DFT results

crystal; space group; system; observed; method; valence band maximum below the vacuum level [eV]
ZnTe (zinc telluride); P6_422; (11-20) face, 11.4 Å film; ZnTe (F-43m): ionisation energy 5.79 eV; mBEEF; 5.2